Within GLLB-SC, orthorhombic AgC₄N₃ [Ima2] is found to have a calculated band gap of 5.3 eV.